Calculated properties

PBEsol gives Fe2Co3Pt3 [P-4m2] (uniaxially strained by +1.2% along [001]) a net spin moment of 1.51 Bohr magnetons per atom.
r2SCAN gives KLiMn3O6 [C2] (at 12 GPa) a net spin moment of 0.27 Bohr magnetons per atom.
LDA (VWN) predicts that Fe2CoCu [P2/m] (ε_biax = +3.6% in the (001) plane, all other strains zero) has a net spin moment of 1.71 Bohr magnetons per atom.
LDA predicts that NiAgCu2 [P-3m1] (remark: doubtful) has a net spin moment of 0.03 Bohr magnetons per atom.
PBE gives Fe2RhCo [Cmcm] (+1.5% biaxial strain in the (001) plane) a net spin moment of 2.15 Bohr magnetons per atom.
PBEsol gives V2MnSi [Fm-3m] a net spin moment of 0.02 Bohr magnetons per atom.
HSEsol gives rock-salt manganese telluride (lattice fixed to that of CrTe) a net spin moment of 2.50 Bohr magnetons per atom.
HSE06 gives ilmenite-type MnGeO3 [R-3] (-3.6% uniaxial strain along [0001], other dimensions held) a net spin moment of 0.00 Bohr magnetons per atom.
In experiments on Pt3Mn (Pm-3m), the saturation moment per atom is 1.03 μB (Cu3Au type, 77 K). PBEsol gives L12 Pt3Mn a net spin moment of 1.05 Bohr magnetons per atom.
r2SCAN gives NaLaFeTaO6 [F-43m] (under an applied pressure of 9 GPa) a net spin moment of 0.10 Bohr magnetons per atom.
PBE gives Hf6V7Ni [P63/mmc] a net spin moment of 0.00 Bohr magnetons per atom.
RPBE predicts that Fe7Rh4Ni3 [Pm] (on the lattice of Fe7Co4Ni3) has a net spin moment of 1.33 Bohr magnetons per atom.
r2SCAN predicts that titanium disilicide [Fm-3m] has a net spin moment of 0.27 Bohr magnetons per atom.
PBE predicts that VNbO4 [Pc] (+1.6% (001) biaxial strain) has a net spin moment of 0.33 Bohr magnetons per atom.
PW91 gives Mn6FeNi7 [P4/mmm] (-1.5% biaxial strain in the (001) plane) a net spin moment of 2.16 Bohr magnetons per atom.
PBEsol predicts that FeCo2Ni4Au [Pmm2] (-2% (100) biaxial strain) has a net spin moment of 1.01 Bohr magnetons per atom.